P-stacked heterobilayer of GaSe-structured AlSe over HfSe2 with the AbC BccB stacking sequence, stacking sequence read from the bottom up, capital letters denote anions, lattice-matched by strain by r2SCAN+rVV10 (remark: not checked against measurements) → VB edge position at Γ relative to E_vac on the upper side -5.864 eV, layer-resolved VBM weight (layer 1, numbered bottom to top) 100 %, layer-resolved VBM weight (layer 2, numbered bottom to top) 0.00 %, E_CBM(M) − E_vac (top side) -4.949 eV, contribution of layer 1 from the bottom to the conduction band minimum 100 %, contribution of layer 2 from the bottom to the conduction band minimum 0.00 %
O_i near the a-Al2O3/a-InGa3Zn2O8 interface, 0.8 Å inward from interface 1 in amorphous InGa3Zn2O8, bonded to 1 O + 1 Zn at q = +1 and to 1 Al + 1 Ga + 1 Zn at q = -2 by HISS (remark: one site in one model; includes a wider rearrangement of the stack; the defect moves or rebonds away from this site; not converged with the cell's size; its depth differs with its charge; the same calculation in HSE06 missed its lab check) → effective correlation energy U for defect charge q = -1 -1.08 eV
an N dangling bond (backed by two Si) with S in place of the N near the interface of Si3N4 on the polar faces of GaN, 5.4 Å into the amorphous Si3N4 from interface 1, the Ga face, (0001), of GaN against Si3N4 by r²SCAN (remark: one site in one model; shallow levels aren't counted) → energetically favoured charge state with EF at the top of the GaN valence band 1 e, stable charge state for the Fermi level at the GaN conduction band minimum 0.00 e
F⁻-induced Sn–O bond scission in the SnO model cluster Sn(OH)-OSnOH in water, 3 additional explicit water molecules, 1 M etchant, pathway in which the metal first binds the incoming group by PBE0-D3(BJ)/SMD//B3LYP-D4 (remark: this method missed its lab check; includes the metal's uptake of water; the metal may hold too few waters; forms with a further bridge, which can be much lower, were left out) → ΔG of the reactant complex vs. separated reactants (25 °C) -50.8 kJ/mol, ΔG of TS1 for Sn-F bond formation at 25 °C with respect to the separate reactants -28.9 kJ/mol, free energy at 25 °C of the intermediate with the bond unbroken and a new non-aqua ligand on the metal centre, relative to the isolated reactants -73.6 kJ/mol, ΔG_TS2 relative to the free reactants (Sn-O breaking, T = 25 °C) -46.1 kJ/mol, ΔGPC relative to isolated reactants (T = 25 °C) -52.0 kJ/mol
transition state of the gas-phase protolysis TaH3Cp2 + CH3C(O)OH → TaH3(CH3C(O)O)Cp + CpH, singlet pathway by ωB97X-D3(BJ) → length of the developing hydrogen–carbon bond 1.40 Å, Mayer bond order of the forming H-C bond 0.47
aqueous conversion of [Hg(C2H7NO)2]²⁺ (roughly seesaw, singlet, ligand bound by 2 alcohol OH and 2 amine N, protonated at coordinated alcohol O ×2) to [Hg(C2H7NO)2(H2O)2]²⁺ (seesaw, singlet, ligand bound by 2 amine N, protonated at alcohol O ×2), balanced by liquid water; ligand, in any protonation state: ethanolamine by ωB97M-V/SMD//B3LYP-D4 with no outer waters (remark: not checked against measurements) → standard Gibbs free energy change at 25 °C 28.0 kJ/mol
S diffusion along the coherent interface of Ir(111) with Ru(0001), 1:1 lattice match, 0° rotation, strains of 0.5% and 0.5% in Ru by r²SCAN (remark: this method missed its lab check; an idealized interface) → Q = E_f + Em along [-101] (E_f = 0 if no defect must form) 2.75 eV, Q = E_f + Em along [1-21] (E_f = 0 if no defect must form) 2.75 eV, activation energy difference relative to bulk diffusion, along the easiest direction 0.04 eV, ΔQ + E_seg for the direction of lowest activation energy, with ΔQ = Qgb − Q_bulk -0.20 eV
amorphous In-Ga mixed oxide with a molar In-to-Ga ratio of 3:1, O atom (bonded to 1 In and 2 Ga; 2.94 Å from the defect) at an O vacancy (charge 0; the missing O was bonded to 3 In and 1 Ga; nearest metals Ga at 1.6 Å, In at 2.0 Å, In at 2.3 Å, In at 2.7 Å and Ga at 3.4 Å) by r²SCAN (remark: not checked against measurements; a learned potential made the glass; it may ionize in a larger cell; with the core hole its sign may differ) → O 1s BE shift (initial state only) vs. mean O BE of the defect-free film -0.27 eV, O 1s BE shift (initial state only, same atom, defective minus pristine) 0.01 eV
reaction ScCp2Cl* → Sc(cyclo[CCHCHCHCH])CpCl* + H* on Al/Sc-terminated Al3Sc(111) precovered with 5.4 C2H5 per nm², A = 2.03 nm² by RPBE//rev-vdW-DF2 (remark: the barrier may be too high, as the path starts above the reactants' lowest state; it binds differently on the clean surface) → difference in gas-referenced transition-state energy between the covered and clean surfaces (covered − clean) 2.90 eV
OsAl in Pm-3m, Sb migration by the vacancy mechanism, on Os's site, paired with a vacancy of Os by r²SCAN → QTAIM (Bader) net atomic charge of Sb at the saddle point -0.59 e, local magnetic moment on Sb in the transition state 0 Bohr magnetons, relaxation volume at the saddle point 11.3 Å3, nearest antimony-aluminum distance at the transition state 2.74 Å, nearest antimony-osmium distance at the transition state 2.81 Å
gaseous Ru(NH2)(hfac)(CO)2, name: amidodicarbonyl(hexafluoroacetylacetonato)ruthenium by G0W0@ωB97X-D3(BJ)//ωB97X-D3(BJ) (remark: not checked against measurements) → binding energy of occupied level 1, counted from the highest, with levels of like energy grouped 8.7 eV, binding energy of occupied level 2, counted from the highest, with levels of like energy grouped 9.8 eV, binding energy of occupied level 3, counted from the highest, with levels of like energy grouped 9.9 eV, binding energy of occupied level 4, counted from the highest, with levels of like energy grouped 10.4 eV, binding energy of occupied level 5, counted from the highest, with levels of like energy grouped 10.8 eV, binding energy of occupied level 6, counted from the highest, with levels of like energy grouped 11.6 eV
Nb on Hf's site in a stack of amorphous HfO2 between TiN(001) electrodes with 5.2 more O per nm², 2.6 Å from the electrode's outer plane at interface 1, at a site bonded to 1 N + 7 O, 8.6×10¹³ per cm² by HSE (remark: one site in one model; a hybrid's energy for a metal is a doubtful reference; not checked against measurements) → formation energy at the electrode's Fermi level (against bcc Nb and hcp Hf) 2.69 eV
amorphous In-Ga oxide (In:Ga = 1:5), Ga atom (bonded to 5 O; 3.95 Å from the defect) at an O vacancy holding one H (charge -1; as H on metal; the missing O was bonded to 1 In and 2 Ga; nearest metals Ga at 1.3 Å, Ga at 2.0 Å, In at 2.2 Å, Ga at 3.5 Å and Ga at 3.6 Å) by LAK on r2SCAN geometries (remark: such values missed their lab check; a learned potential made the glass; metals trap two of the electrons, and in HSE06 such forms are almost never as stable as charge +1) → NQCC C_Q for Ga-71 14.0 MHz
TiSi2 in Cmcm, S_i defect, a further low-energy defect structure, host Si shifted out of lattice positions, 2 Si and 3 Ti around the S atom, which lies 1.13 Å from the closest ideal Si site by r²SCAN (remark: rough, from a coarse k-mesh) → Ω_rel 26.6 Å3
hydroxylated bixbyite In2O3(111), with 3.4 bridging OH per nm², reaction O-H* + O-In(NMe2)2* → (O)2In(NMe2)* + HNMe2 (later ligand exchange; following O-H* + In(NMe2)3 → O-In(NMe2)2* + HNMe2; the grafted In is bonded to two O of the surface), 1.78 nm² cell by ωB97M-V//r2SCAN+rVV10 (remark: not checked against measurements) → reaction energy ΔE before by-product desorption, products adsorbed 0.04 eV
otherwise H-passivated Si(110) surface, reaction Si3H8(g) → SiH(SiH3)2* + H* (dissociative adsorption) at two top atoms that face each other across a trough (bare Si and bare Si), surface supercell of 1.25 nm² by r2SCAN+rVV10 (remark: the saddle may be that of another motion) → ZPE correction to the activation barrier, relative to the adsorbed state -0.03 eV, ΔE_ZPE of the TS with respect to the separated reactants -0.04 eV